[DFT (r2SCAN)] La2Au6Ga [P-3m1, No. 164]: R(450 nm) = 57 %, R(550 nm) = 64 %, R(633 nm) = 64 %, R(650 nm) = 64 %
[DFT (r2SCAN)] Au5Al [Cmmm, No. 65]: R(450 nm) = 53 %, R(550 nm) = 60 %, R(633 nm) = 68 %, R(650 nm) = 73 %
[DFT (r2SCAN)] Y4As3Se [I4/mmm, No. 139]: R(450 nm) = 33 %, R(550 nm) = 31 %, R(633 nm) = 28 %, R(650 nm) = 28 %
[DFT (r2SCAN)] MgAuIn [F-43m, No. 216]: R(450 nm) = 29 %, R(550 nm) = 83 %, R(633 nm) = 87 %, R(650 nm) = 87 %
[DFT (r2SCAN)] HfRu3B [Pm-3m, No. 221]: R(450 nm) = 51 %, R(550 nm) = 43 %, R(633 nm) = 42 %, R(650 nm) = 42 %
[DFT (r2SCAN)] SrIr5Zn7 [Imm2, No. 44]: R(450 nm) = 53 %, R(550 nm) = 57 %, R(633 nm) = 57 %, R(650 nm) = 56 %
[DFT (r2SCAN)] Sr2Pt4Zn3In [P-4m2, No. 115]: R(450 nm) = 53 %, R(550 nm) = 63 %, R(633 nm) = 65 %, R(650 nm) = 65 %
[DFT (r2SCAN)] BaAuAl6 [P4/mmm, No. 123]: R(450 nm) = 58 %, R(550 nm) = 53 %, R(633 nm) = 50 %, R(650 nm) = 49 %
[DFT (r2SCAN)] Zr4GeC2 [Cmcm]: R(450 nm) = 44 %, R(550 nm) = 45 %, R(633 nm) = 43 %, R(650 nm) = 43 %
[DFT (r2SCAN)] NiRh2Te4 [Fd-3m, No. 227]: R(450 nm) = 52 %, R(550 nm) = 50 %, R(633 nm) = 54 %, R(650 nm) = 53 %
[DFT (r2SCAN)] TiV2Rh [F-43m, No. 216]: R(450 nm) = 59 %, R(550 nm) = 65 %, R(633 nm) = 57 %, R(650 nm) = 56 %
[DFT (r2SCAN)] Ca3In4Ge2 [P-62m, No. 189]: R(450 nm) = 60 %, R(550 nm) = 61 %, R(633 nm) = 60 %, R(650 nm) = 59 %
[DFT (r2SCAN)] Hf2NiCu3In2 [P3m1, No. 156]: R(450 nm) = 47 %, R(550 nm) = 51 %, R(633 nm) = 48 %, R(650 nm) = 47 %
[DFT (r2SCAN)] LaAlSn2 [P4/mmm, No. 123]: R(450 nm) = 66 %, R(550 nm) = 68 %, R(633 nm) = 72 %, R(650 nm) = 74 %
[DFT (r2SCAN)] LaYPd5Ge2 [P4/mmm]: R(450 nm) = 47 %, R(550 nm) = 61 %, R(633 nm) = 60 %, R(650 nm) = 60 %
[DFT (r2SCAN)] La2Cu3Ga [Pmm2, No. 25]: R(450 nm) = 45 %, R(550 nm) = 54 %, R(633 nm) = 70 %, R(650 nm) = 71 %
[DFT (r2SCAN)] LaCo2P2 [P4/nmm]: R(450 nm) = 38 %, R(550 nm) = 43 %, R(633 nm) = 47 %, R(650 nm) = 46 %
[DFT (r2SCAN)] TaNb5C4 [C2/m, No. 12]: R(450 nm) = 47 %, R(550 nm) = 51 %, R(633 nm) = 52 %, R(650 nm) = 53 %
[DFT (r2SCAN)] La2IrPdAs2O2 [P-4m2, No. 115]: R(450 nm) = 34 %, R(550 nm) = 32 %, R(633 nm) = 22 %, R(650 nm) = 19 %
[r²SCAN+rVV10] Sc4GeTe4 [C2/m]: R(450 nm) = 38 %, R(550 nm) = 40 %, R(633 nm) = 43 %, R(650 nm) = 44 %
[DFT (r2SCAN)] Ni2Al [Pnma, No. 62]: R(450 nm) = 49 %, R(550 nm) = 57 %, R(633 nm) = 61 %, R(650 nm) = 62 %
[DFT (r2SCAN)] Ta2VRu [P4/mmm, No. 123]: R(450 nm) = 57 %, R(550 nm) = 62 %, R(633 nm) = 60 %, R(650 nm) = 60 %
[DFT (r2SCAN)] Ba5Pt2Zn5 [C2/m, No. 12]: R(450 nm) = 41 %, R(550 nm) = 49 %, R(633 nm) = 58 %, R(650 nm) = 59 %
[DFT (r2SCAN)] TiNiRh4Zn2 [P4/mmm, No. 123]: R(450 nm) = 59 %, R(550 nm) = 60 %, R(633 nm) = 58 %, R(650 nm) = 58 %
[DFT (r2SCAN)] Ti4Co4Ge7 [I4/mmm, No. 139]: R(450 nm) = 44 %, R(550 nm) = 46 %, R(633 nm) = 47 %, R(650 nm) = 48 %
[DFT (r2SCAN)] ErPt2Si [Pnma, No. 62]: R(450 nm) = 48 %, R(550 nm) = 49 %, R(633 nm) = 51 %, R(650 nm) = 50 %
[DFT (r2SCAN)] MgTiAu2 [Fm-3m]: R(450 nm) = 41 %, R(550 nm) = 45 %, R(633 nm) = 46 %, R(650 nm) = 46 %
[DFT (r2SCAN)] Ti3Mn2Cu [P4/mmm, No. 123]: R(450 nm) = 42 %, R(550 nm) = 43 %, R(633 nm) = 49 %, R(650 nm) = 51 %
[DFT (r2SCAN)] Sr3Ir2As4 [C2/m, No. 12]: R(450 nm) = 40 %, R(550 nm) = 42 %, R(633 nm) = 45 %, R(650 nm) = 45 %
[DFT (r2SCAN)] ScZr2AlN [P4/mmm, No. 123]: R(450 nm) = 57 %, R(550 nm) = 52 %, R(633 nm) = 46 %, R(650 nm) = 45 %
[DFT (r2SCAN)] Sr2MgIn3 [Cm]: R(450 nm) = 60 %, R(550 nm) = 60 %, R(633 nm) = 61 %, R(650 nm) = 62 %
[DFT (r2SCAN)] ZrRh2Zn [P4/mmm, No. 123]: R(450 nm) = 59 %, R(550 nm) = 55 %, R(633 nm) = 55 %, R(650 nm) = 55 %